Relaxed structures from a DFT study of H at the Σ11 (332)[1-10] symmetric tilt grain boundary in fcc Cu

They can include metastable forms and reference structures, such as a clean host or a free molecule. Learned potentials proposed many of the starting structures, and made any amorphous part.

A periodic cell (Cu248H), relaxed in r2SCAN with the first 40 atoms held:
249
Lattice="10.1135 0 0 5.0567 11.8591 0 0 0 24.1077" pbc="T T T"
Cu 1.264 0.145 0.593
Cu 3.793 0.145 0.593
Cu 6.321 0.145 0.593
Cu 8.849 0.145 0.593
Cu 2.528 2.314 0.646
Cu 5.057 2.314 0.646
Cu 7.585 2.314 0.646
Cu 10.113 2.314 0.646
Cu 3.793 4.415 1.07
Cu 6.321 4.415 1.07
Cu 8.849 4.415 1.07
Cu 11.377 4.415 1.07
Cu 5.057 6.715 1.414
Cu 7.585 6.715 1.414
Cu 10.113 6.715 1.414
Cu 12.641 6.715 1.414
Cu 6.321 8.959 1.498
Cu 8.849 8.959 1.498
Cu 11.377 8.959 1.498
Cu 13.906 8.959 1.498
Cu 3.793 3.03 22.609
Cu 6.321 3.03 22.609
Cu 8.849 3.03 22.609
Cu 11.377 3.03 22.609
Cu 2.528 0.786 22.694
Cu 5.057 0.786 22.694
Cu 7.585 0.786 22.694
Cu 10.113 0.786 22.694
Cu 6.321 10.344 23.037
Cu 8.849 10.344 23.037
Cu 11.377 10.344 23.037
Cu 13.906 10.344 23.037
Cu 3.793 6.074 23.515
Cu 6.321 6.074 23.515
Cu 8.849 6.074 23.515
Cu 11.377 6.074 23.515
Cu 5.057 8.244 23.462
Cu 7.585 8.244 23.462
Cu 10.113 8.244 23.462
Cu 12.641 8.244 23.462
Cu 5.057 10.948 2.362
Cu 7.585 10.949 2.362
Cu 10.113 10.948 2.361
Cu 12.642 10.948 2.361
Cu 1.264 1.314 2.691
Cu 3.793 1.315 2.691
Cu 6.321 1.314 2.691
Cu 8.85 1.315 2.691
Cu 2.528 3.457 2.984
Cu 5.057 3.457 2.986
Cu 7.585 3.457 2.986
Cu 10.113 3.457 2.984
Cu 3.793 5.656 3.299
Cu 6.321 5.656 3.299
Cu 8.849 5.656 3.299
Cu 11.378 5.656 3.299
Cu 5.057 7.885 3.58
Cu 7.585 7.885 3.58
Cu 10.113 7.885 3.578
Cu 12.642 7.885 3.578
Cu 6.32 9.939 4.186
Cu 8.847 9.939 4.183
Cu 11.376 9.939 4.181
Cu 13.906 9.939 4.183
Cu 2.527 0.24 4.602
Cu 5.054 0.24 4.601
Cu 7.585 0.24 4.601
Cu 10.113 0.24 4.603
Cu 1.263 2.42 4.914
Cu 3.791 2.418 4.916
Cu 6.319 2.418 4.917
Cu 8.848 2.418 4.916
Cu 2.528 4.599 5.211
Cu 5.056 4.599 5.214
Cu 7.584 4.599 5.214
Cu 10.113 4.598 5.211
Cu 3.793 6.791 5.524
Cu 6.321 6.791 5.525
Cu 8.849 6.791 5.524
Cu 11.378 6.793 5.526
Cu 5.057 8.901 6.03
Cu 7.585 8.901 6.03
Cu 10.112 8.901 6.024
Cu 12.642 8.902 6.024
Cu 6.32 11.023 6.516
Cu 8.846 11.024 6.511
Cu 11.377 11.025 6.506
Cu 13.908 11.023 6.512
Cu 2.526 1.354 6.834
Cu 5.056 1.352 6.835
Cu 7.586 1.352 6.835
Cu 10.116 1.354 6.834
Cu 3.794 3.53 7.137
Cu 6.322 3.53 7.138
Cu 8.851 3.53 7.137
Cu 11.379 3.531 7.135
Cu 2.529 5.71 7.439
Cu 5.057 5.711 7.446
Cu 7.587 5.71 7.446
Cu 10.114 5.709 7.439
Cu 3.793 7.865 7.879
Cu 6.321 7.861 7.881
Cu 8.849 7.865 7.879
Cu 11.378 7.87 7.879
Cu 5.062 9.931 8.447
Cu 7.579 9.931 8.447
Cu 10.104 9.947 8.426
Cu 12.65 9.947 8.427
Cu 1.264 0.293 8.748
Cu 3.785 0.298 8.742
Cu 6.321 0.298 8.74
Cu 8.856 0.298 8.742
Cu 2.528 2.485 9.073
Cu 5.056 2.484 9.073
Cu 7.586 2.484 9.073
Cu 10.115 2.485 9.072
Cu 3.792 4.624 9.362
Cu 6.32 4.624 9.361
Cu 8.848 4.624 9.363
Cu 11.377 4.623 9.358
Cu 5.053 6.837 9.703
Cu 7.585 6.837 9.703
Cu 10.11 6.826 9.692
Cu 12.642 6.826 9.692
Cu 11.376 8.9 10.357
Cu 6.319 8.84 10.529
Cu 3.804 8.859 10.486
Cu 8.835 8.86 10.483
Cu 5.058 11.079 10.628
Cu 7.582 11.079 10.628
Cu 10.106 11.103 10.616
Cu 12.647 11.103 10.616
Cu 1.265 1.508 10.989
Cu 3.791 1.51 10.993
Cu 6.322 1.513 10.987
Cu 8.852 1.51 10.992
Cu 2.529 3.603 11.414
Cu 5.056 3.608 11.413
Cu 7.584 3.608 11.413
Cu 10.111 3.604 11.414
Cu 3.786 5.774 11.474
Cu 6.319 5.775 11.47
Cu 8.85 5.774 11.474
Cu 11.375 5.753 11.471
H 11.375 8.564 12.034
Cu 6.321 11.691 12.639
Cu 8.853 11.681 12.638
Cu 11.377 11.699 12.637
Cu 13.902 11.682 12.637
Cu 5.057 9.518 12.682
Cu 7.587 9.518 12.682
Cu 10.094 9.514 12.688
Cu 12.662 9.514 12.688
Cu 6.321 7.428 13.136
Cu 3.813 7.407 13.163
Cu 8.829 7.407 13.165
Cu 11.378 7.351 13.222
Cu 2.529 5.119 13.483
Cu 5.058 5.124 13.476
Cu 7.581 5.124 13.477
Cu 10.109 5.119 13.484
Cu 1.264 2.881 13.559
Cu 3.793 2.885 13.56
Cu 6.321 2.883 13.558
Cu 8.849 2.884 13.559
Cu 2.529 0.892 14.409
Cu 5.055 0.891 14.41
Cu 7.586 0.891 14.41
Cu 10.112 0.892 14.409
Cu 6.321 10.537 14.745
Cu 8.853 10.528 14.74
Cu 13.902 10.528 14.742
Cu 11.377 10.538 14.752
Cu 5.06 8.399 15.05
Cu 7.581 8.399 15.05
Cu 10.107 8.395 15.071
Cu 12.648 8.394 15.071
Cu 3.79 6.19 15.37
Cu 6.319 6.196 15.359
Cu 8.848 6.189 15.37
Cu 11.376 6.176 15.391
Cu 2.529 3.957 15.648
Cu 5.057 3.965 15.641
Cu 7.586 3.965 15.642
Cu 10.113 3.956 15.648
Cu 1.265 1.903 16.236
Cu 3.794 1.905 16.235
Cu 6.321 1.908 16.232
Cu 8.848 1.906 16.235
Cu 5.056 11.615 16.661
Cu 7.588 11.615 16.661
Cu 10.113 11.617 16.666
Cu 12.643 11.617 16.666
Cu 6.322 9.443 16.977
Cu 8.848 9.443 16.982
Cu 11.379 9.442 16.983
Cu 13.91 9.443 16.982
Cu 5.055 7.259 17.273
Cu 7.585 7.259 17.273
Cu 10.112 7.256 17.285
Cu 12.642 7.256 17.285
Cu 3.792 5.063 17.586
Cu 6.321 5.065 17.581
Cu 8.851 5.063 17.587
Cu 11.379 5.058 17.596
Cu 2.529 2.947 18.083
Cu 10.112 2.947 18.082
Cu 5.056 2.951 18.08
Cu 7.585 2.952 18.079
Cu 1.263 0.839 18.583
Cu 3.791 0.842 18.585
Cu 6.32 0.843 18.584
Cu 8.848 0.841 18.585
Cu 5.058 10.513 18.899
Cu 7.584 10.513 18.899
Cu 10.113 10.513 18.9
Cu 12.642 10.513 18.9
Cu 3.791 8.332 19.195
Cu 6.319 8.331 19.191
Cu 8.847 8.332 19.195
Cu 11.376 8.332 19.197
Cu 10.112 6.15 19.506
Cu 12.641 6.149 19.506
Cu 5.055 6.151 19.499
Cu 7.584 6.151 19.499
Cu 3.792 3.995 19.925
Cu 6.32 3.997 19.923
Cu 8.849 3.995 19.925
Cu 11.377 3.993 19.928
Cu 2.528 1.942 20.527
Cu 5.056 1.944 20.527
Cu 7.584 1.944 20.527
Cu 10.113 1.942 20.527
Cu 6.321 11.575 20.812
Cu 8.85 11.575 20.812
Cu 11.378 11.576 20.811
Cu 13.907 11.575 20.812
Cu 5.057 9.376 21.124
Cu 7.584 9.376 21.124
Cu 10.113 9.376 21.126
Cu 12.642 9.377 21.125
Cu 3.794 7.234 21.414
Cu 6.321 7.234 21.413
Cu 8.849 7.234 21.414
Cu 11.378 7.234 21.416
Cu 2.529 5.013 21.748
Cu 5.057 5.014 21.745
Cu 7.585 5.014 21.745
Cu 10.113 5.013 21.747

A periodic cell (Cu248H), relaxed in r2SCAN with the first 40 atoms held:
249
Lattice="10.1135 0 0 5.0567 11.8591 0 0 0 24.1077" pbc="T T T"
Cu 1.264 0.145 0.593
Cu 3.793 0.145 0.593
Cu 6.321 0.145 0.593
Cu 8.849 0.145 0.593
Cu 2.528 2.314 0.646
Cu 5.057 2.314 0.646
Cu 7.585 2.314 0.646
Cu 10.113 2.314 0.646
Cu 3.793 4.415 1.07
Cu 6.321 4.415 1.07
Cu 8.849 4.415 1.07
Cu 11.377 4.415 1.07
Cu 5.057 6.715 1.414
Cu 7.585 6.715 1.414
Cu 10.113 6.715 1.414
Cu 12.641 6.715 1.414
Cu 6.321 8.959 1.498
Cu 8.849 8.959 1.498
Cu 11.377 8.959 1.498
Cu 13.906 8.959 1.498
Cu 3.793 3.03 22.609
Cu 6.321 3.03 22.609
Cu 8.849 3.03 22.609
Cu 11.377 3.03 22.609
Cu 2.528 0.786 22.694
Cu 5.057 0.786 22.694
Cu 7.585 0.786 22.694
Cu 10.113 0.786 22.694
Cu 6.321 10.344 23.037
Cu 8.849 10.344 23.037
Cu 11.377 10.344 23.037
Cu 13.906 10.344 23.037
Cu 3.793 6.074 23.515
Cu 6.321 6.074 23.515
Cu 8.849 6.074 23.515
Cu 11.377 6.074 23.515
Cu 5.057 8.244 23.462
Cu 7.585 8.244 23.462
Cu 10.113 8.244 23.462
Cu 12.641 8.244 23.462
Cu 5.057 10.946 2.363
Cu 7.585 10.945 2.362
Cu 10.114 10.945 2.362
Cu 12.642 10.945 2.363
Cu 1.264 1.305 2.697
Cu 3.793 1.305 2.696
Cu 6.321 1.305 2.697
Cu 8.849 1.305 2.697
Cu 2.528 3.447 2.984
Cu 5.056 3.447 2.984
Cu 7.585 3.447 2.985
Cu 10.113 3.447 2.985
Cu 3.792 5.647 3.296
Cu 6.321 5.647 3.296
Cu 8.849 5.647 3.297
Cu 11.377 5.647 3.296
Cu 5.057 7.878 3.578
Cu 7.585 7.878 3.579
Cu 10.113 7.878 3.579
Cu 12.642 7.878 3.578
Cu 6.32 9.931 4.182
Cu 8.848 9.931 4.183
Cu 11.376 9.931 4.182
Cu 13.905 9.931 4.184
Cu 2.527 0.224 4.612
Cu 5.055 0.224 4.612
Cu 7.584 0.225 4.613
Cu 10.112 0.225 4.613
Cu 1.262 2.404 4.92
Cu 3.791 2.404 4.918
Cu 6.32 2.404 4.919
Cu 8.848 2.404 4.92
Cu 2.527 4.585 5.21
Cu 5.057 4.584 5.21
Cu 7.585 4.585 5.211
Cu 10.113 4.585 5.211
Cu 3.793 6.778 5.517
Cu 6.322 6.777 5.518
Cu 8.849 6.778 5.52
Cu 11.377 6.777 5.518
Cu 5.057 8.889 6.023
Cu 7.585 8.89 6.023
Cu 10.113 8.89 6.023
Cu 12.641 8.889 6.023
Cu 6.321 11.001 6.528
Cu 8.849 11.001 6.529
Cu 11.377 11 6.527
Cu 13.905 11.001 6.531
Cu 2.529 1.335 6.841
Cu 5.058 1.335 6.84
Cu 7.586 1.334 6.844
Cu 10.114 1.334 6.845
Cu 3.794 3.515 7.134
Cu 6.324 3.514 7.137
Cu 8.851 3.513 7.137
Cu 11.378 3.514 7.137
Cu 2.53 5.694 7.437
Cu 5.058 5.694 7.437
Cu 7.587 5.692 7.438
Cu 10.115 5.693 7.438
Cu 3.793 7.845 7.861
Cu 6.323 7.845 7.863
Cu 8.85 7.846 7.865
Cu 11.377 7.845 7.863
Cu 5.056 9.897 8.464
Cu 7.584 9.9 8.466
Cu 10.114 9.899 8.466
Cu 12.642 9.896 8.464
Cu 1.266 0.272 8.751
Cu 3.793 0.276 8.752
Cu 6.32 0.272 8.75
Cu 8.85 0.271 8.757
Cu 2.53 2.474 9.07
Cu 5.057 2.474 9.069
Cu 7.587 2.471 9.078
Cu 10.114 2.471 9.078
Cu 3.793 4.616 9.358
Cu 6.32 4.616 9.358
Cu 8.85 4.615 9.359
Cu 11.379 4.616 9.358
Cu 5.055 6.835 9.683
Cu 7.585 6.83 9.685
Cu 10.112 6.83 9.685
Cu 12.642 6.835 9.683
Cu 6.322 8.816 10.548
Cu 8.848 8.818 10.545
Cu 11.373 8.816 10.549
Cu 3.791 8.818 10.555
Cu 5.065 11.055 10.623
Cu 7.591 11.06 10.626
Cu 10.109 11.061 10.626
Cu 12.633 11.055 10.623
Cu 1.273 1.504 10.985
Cu 3.795 1.51 10.987
Cu 6.317 1.504 10.983
Cu 8.852 1.494 10.987
Cu 2.529 3.611 11.414
Cu 5.057 3.611 11.414
Cu 7.581 3.617 11.411
Cu 10.117 3.617 11.411
Cu 3.791 5.784 11.459
Cu 6.316 5.786 11.46
Cu 8.848 5.782 11.463
Cu 11.381 5.786 11.46
Cu 13.908 11.615 12.623
Cu 6.341 11.675 12.628
Cu 8.85 11.696 12.636
Cu 11.359 11.676 12.628
Cu 5.066 9.513 12.698
Cu 7.591 9.524 12.692
Cu 10.108 9.524 12.692
Cu 12.633 9.514 12.698
Cu 3.792 7.433 13.134
Cu 6.323 7.434 13.133
Cu 8.848 7.438 13.13
Cu 11.373 7.434 13.133
H 8.846 1.355 13.214
Cu 2.531 5.158 13.473
Cu 5.051 5.158 13.473
Cu 7.577 5.171 13.474
Cu 10.119 5.171 13.475
Cu 1.282 2.941 13.577
Cu 3.793 2.913 13.564
Cu 6.304 2.942 13.58
Cu 8.849 3.017 13.622
Cu 2.526 0.914 14.397
Cu 5.059 0.914 14.397
Cu 7.58 0.917 14.391
Cu 10.119 0.917 14.391
Cu 6.314 10.555 14.746
Cu 8.848 10.553 14.746
Cu 11.382 10.555 14.746
Cu 13.905 10.526 14.763
Cu 5.058 8.403 15.047
Cu 7.583 8.415 15.041
Cu 10.114 8.415 15.041
Cu 12.639 8.404 15.048
Cu 3.791 6.213 15.366
Cu 6.316 6.216 15.366
Cu 8.847 6.221 15.363
Cu 11.379 6.216 15.366
Cu 2.532 3.99 15.646
Cu 5.052 3.991 15.646
Cu 7.58 4 15.655
Cu 10.118 3.999 15.655
Cu 1.26 1.93 16.222
Cu 3.793 1.927 16.226
Cu 6.325 1.93 16.221
Cu 8.849 1.934 16.247
Cu 5.055 11.641 16.656
Cu 7.585 11.638 16.659
Cu 10.114 11.638 16.659
Cu 12.644 11.64 16.656
Cu 6.322 9.459 16.973
Cu 8.85 9.459 16.972
Cu 11.379 9.458 16.973
Cu 13.907 9.454 16.982
Cu 5.055 7.276 17.277
Cu 7.584 7.276 17.272
Cu 10.113 7.276 17.272
Cu 12.641 7.276 17.277
Cu 3.793 5.083 17.588
Cu 6.319 5.085 17.587
Cu 8.85 5.085 17.589
Cu 11.38 5.084 17.588
Cu 2.527 2.965 18.074
Cu 5.058 2.966 18.073
Cu 7.582 2.969 18.083
Cu 10.116 2.969 18.083
Cu 1.264 0.858 18.582
Cu 3.791 0.858 18.58
Cu 6.319 0.858 18.581
Cu 8.848 0.858 18.586
Cu 5.057 10.528 18.893
Cu 7.585 10.527 18.893
Cu 10.114 10.527 18.893
Cu 12.641 10.528 18.893
Cu 3.791 8.344 19.196
Cu 6.319 8.345 19.192
Cu 8.848 8.345 19.19
Cu 11.376 8.345 19.192
Cu 5.056 6.163 19.503
Cu 7.584 6.164 19.502
Cu 10.113 6.164 19.502
Cu 12.641 6.163 19.503
Cu 3.792 4.005 19.92
Cu 6.319 4.007 19.924
Cu 8.849 4.007 19.925
Cu 11.378 4.006 19.924
Cu 2.529 1.953 20.528
Cu 5.057 1.953 20.527
Cu 7.585 1.954 20.529
Cu 10.114 1.953 20.529
Cu 6.322 11.583 20.809
Cu 8.85 11.584 20.808
Cu 11.379 11.583 20.808
Cu 13.907 11.582 20.809
Cu 5.057 9.384 21.122
Cu 7.586 9.384 21.122
Cu 10.113 9.384 21.122
Cu 12.642 9.385 21.122
Cu 3.793 7.24 21.416
Cu 6.321 7.241 21.415
Cu 8.85 7.241 21.414
Cu 11.378 7.241 21.415
Cu 2.529 5.016 21.746
Cu 5.056 5.017 21.746
Cu 7.585 5.017 21.746
Cu 10.113 5.018 21.747

A periodic cell (Cu248H), relaxed in r2SCAN with the first 40 atoms held:
249
Lattice="10.1135 0 0 5.0567 11.8591 0 0 0 24.1077" pbc="T T T"
Cu 1.264 0.145 0.593
Cu 3.793 0.145 0.593
Cu 6.321 0.145 0.593
Cu 8.849 0.145 0.593
Cu 2.528 2.314 0.646
Cu 5.057 2.314 0.646
Cu 7.585 2.314 0.646
Cu 10.113 2.314 0.646
Cu 3.793 4.415 1.07
Cu 6.321 4.415 1.07
Cu 8.849 4.415 1.07
Cu 11.377 4.415 1.07
Cu 5.057 6.715 1.414
Cu 7.585 6.715 1.414
Cu 10.113 6.715 1.414
Cu 12.641 6.715 1.414
Cu 6.321 8.959 1.498
Cu 8.849 8.959 1.498
Cu 11.377 8.959 1.498
Cu 13.906 8.959 1.498
Cu 3.793 3.03 22.609
Cu 6.321 3.03 22.609
Cu 8.849 3.03 22.609
Cu 11.377 3.03 22.609
Cu 2.528 0.786 22.694
Cu 5.057 0.786 22.694
Cu 7.585 0.786 22.694
Cu 10.113 0.786 22.694
Cu 6.321 10.344 23.037
Cu 8.849 10.344 23.037
Cu 11.377 10.344 23.037
Cu 13.906 10.344 23.037
Cu 3.793 6.074 23.515
Cu 6.321 6.074 23.515
Cu 8.849 6.074 23.515
Cu 11.377 6.074 23.515
Cu 5.057 8.244 23.462
Cu 7.585 8.244 23.462
Cu 10.113 8.244 23.462
Cu 12.641 8.244 23.462
Cu 5.057 10.946 2.363
Cu 7.585 10.945 2.364
Cu 10.113 10.945 2.363
Cu 12.642 10.945 2.363
Cu 1.265 1.306 2.696
Cu 3.792 1.306 2.696
Cu 6.321 1.306 2.696
Cu 8.849 1.307 2.696
Cu 2.528 3.45 2.982
Cu 5.056 3.45 2.983
Cu 10.113 3.45 2.983
Cu 7.585 3.45 2.985
Cu 3.792 5.651 3.297
Cu 6.321 5.651 3.296
Cu 8.849 5.651 3.296
Cu 11.377 5.651 3.296
Cu 5.057 7.881 3.579
Cu 7.585 7.882 3.578
Cu 10.114 7.882 3.578
Cu 12.642 7.882 3.578
Cu 6.319 9.933 4.187
Cu 8.849 9.933 4.186
Cu 11.376 9.934 4.185
Cu 13.905 9.933 4.185
Cu 2.527 0.226 4.614
Cu 5.055 0.227 4.611
Cu 7.584 0.228 4.612
Cu 10.113 0.227 4.611
Cu 1.263 2.408 4.916
Cu 3.791 2.408 4.915
Cu 6.32 2.409 4.918
Cu 8.848 2.409 4.918
Cu 2.528 4.59 5.206
Cu 5.057 4.591 5.208
Cu 7.585 4.592 5.211
Cu 10.113 4.591 5.208
Cu 3.793 6.785 5.521
Cu 6.322 6.785 5.519
Cu 8.85 6.784 5.519
Cu 11.378 6.785 5.52
Cu 5.056 8.894 6.03
Cu 7.585 8.895 6.028
Cu 10.114 8.894 6.029
Cu 12.642 8.894 6.026
Cu 6.319 11.003 6.535
Cu 8.85 11.003 6.535
Cu 11.375 11.007 6.528
Cu 13.907 11.007 6.528
Cu 2.529 1.338 6.838
Cu 5.055 1.34 6.838
Cu 7.585 1.339 6.84
Cu 10.115 1.34 6.838
Cu 3.794 3.521 7.129
Cu 6.323 3.523 7.133
Cu 8.851 3.523 7.133
Cu 11.379 3.521 7.129
Cu 2.53 5.701 7.431
Cu 5.059 5.703 7.437
Cu 7.587 5.703 7.44
Cu 10.115 5.703 7.437
Cu 3.79 7.858 7.875
Cu 6.322 7.855 7.869
Cu 8.85 7.855 7.868
Cu 11.381 7.858 7.875
Cu 5.055 9.907 8.482
Cu 7.585 9.907 8.476
Cu 10.114 9.907 8.481
Cu 12.641 9.925 8.461
Cu 6.315 0.284 8.749
Cu 8.855 0.284 8.749
Cu 1.266 0.278 8.753
Cu 3.79 0.278 8.753
Cu 2.53 2.476 9.062
Cu 5.058 2.479 9.064
Cu 7.587 2.479 9.066
Cu 10.116 2.479 9.064
Cu 3.793 4.617 9.349
Cu 6.321 4.622 9.356
Cu 8.849 4.622 9.357
Cu 11.377 4.617 9.35
Cu 5.057 6.837 9.691
Cu 7.584 6.842 9.69
Cu 10.111 6.836 9.69
Cu 12.642 6.811 9.681
Cu 3.798 8.854 10.526
Cu 11.369 8.852 10.527
Cu 6.317 8.83 10.561
Cu 8.848 8.829 10.561
Cu 5.057 11.081 10.644
Cu 7.584 11.076 10.642
Cu 10.112 11.081 10.643
Cu 12.641 11.118 10.629
Cu 1.267 1.512 10.976
Cu 3.798 1.512 10.976
Cu 6.325 1.52 10.982
Cu 8.853 1.52 10.982
Cu 2.529 3.602 11.405
Cu 5.064 3.605 11.409
Cu 7.586 3.618 11.408
Cu 10.108 3.605 11.408
Cu 3.801 5.747 11.461
Cu 11.368 5.747 11.461
Cu 6.321 5.785 11.463
Cu 8.848 5.786 11.463
H 12.648 8.241 11.643
Cu 8.844 11.728 12.65
Cu 11.373 11.723 12.647
Cu 13.908 11.723 12.647
Cu 5.073 9.559 12.712
Cu 7.583 9.553 12.702
Cu 10.093 9.559 12.712
Cu 12.639 9.569 12.718
Cu 6.323 11.728 12.65
Cu 3.801 7.433 13.127
Cu 6.32 7.449 13.121
Cu 8.844 7.449 13.121
Cu 11.362 7.433 13.127
Cu 2.527 5.141 13.469
Cu 5.058 5.145 13.47
Cu 7.583 5.146 13.469
Cu 10.109 5.144 13.47
Cu 1.264 2.901 13.551
Cu 3.793 2.901 13.55
Cu 6.321 2.901 13.552
Cu 8.849 2.901 13.552
Cu 2.527 0.92 14.425
Cu 5.055 0.919 14.422
Cu 7.584 0.918 14.42
Cu 10.113 0.919 14.423
Cu 6.321 10.561 14.756
Cu 8.845 10.562 14.756
Cu 11.377 10.556 14.751
Cu 13.902 10.556 14.751
Cu 5.054 8.414 15.039
Cu 7.583 8.414 15.039
Cu 10.112 8.414 15.038
Cu 12.639 8.409 15.048
Cu 3.789 6.21 15.351
Cu 6.319 6.212 15.352
Cu 8.846 6.212 15.352
Cu 11.376 6.21 15.351
Cu 2.528 3.975 15.633
Cu 5.056 3.978 15.632
Cu 7.585 3.98 15.632
Cu 10.113 3.978 15.633
Cu 1.263 1.927 16.246
Cu 3.793 1.926 16.246
Cu 6.321 1.926 16.242
Cu 8.848 1.927 16.242
Cu 5.054 11.633 16.67
Cu 7.585 11.635 16.674
Cu 10.115 11.633 16.669
Cu 12.642 11.634 16.671
Cu 6.321 9.452 16.974
Cu 8.85 9.453 16.973
Cu 11.378 9.454 16.976
Cu 13.906 9.454 16.976
Cu 5.055 7.271 17.265
Cu 7.584 7.271 17.266
Cu 10.113 7.271 17.264
Cu 12.641 7.269 17.269
Cu 3.793 5.076 17.574
Cu 6.321 5.077 17.575
Cu 8.85 5.077 17.574
Cu 11.378 5.077 17.573
Cu 2.528 2.967 18.085
Cu 5.057 2.967 18.083
Cu 7.585 2.967 18.082
Cu 10.112 2.967 18.083
Cu 1.262 0.855 18.591
Cu 3.792 0.855 18.591
Cu 6.319 0.856 18.59
Cu 8.847 0.856 18.59
Cu 5.057 10.521 18.898
Cu 7.585 10.52 18.897
Cu 10.112 10.521 18.898
Cu 12.641 10.521 18.898
Cu 3.79 8.338 19.19
Cu 6.318 8.338 19.189
Cu 8.847 8.338 19.189
Cu 11.375 8.338 19.19
Cu 5.055 6.158 19.494
Cu 7.584 6.158 19.494
Cu 10.112 6.158 19.493
Cu 12.64 6.157 19.495
Cu 3.792 4.006 19.923
Cu 6.32 4.006 19.924
Cu 8.848 4.006 19.924
Cu 11.376 4.006 19.923
Cu 2.527 1.953 20.53
Cu 5.056 1.954 20.531
Cu 7.584 1.953 20.531
Cu 10.113 1.954 20.531
Cu 6.322 11.58 20.811
Cu 8.849 11.58 20.812
Cu 11.378 11.58 20.811
Cu 13.906 11.58 20.811
Cu 5.056 9.379 21.123
Cu 7.585 9.379 21.122
Cu 10.113 9.379 21.122
Cu 12.641 9.38 21.123
Cu 3.793 7.236 21.411
Cu 6.321 7.236 21.411
Cu 8.849 7.236 21.411
Cu 11.378 7.236 21.411
Cu 2.528 5.016 21.745
Cu 5.057 5.017 21.745
Cu 7.585 5.017 21.745
Cu 10.113 5.017 21.745
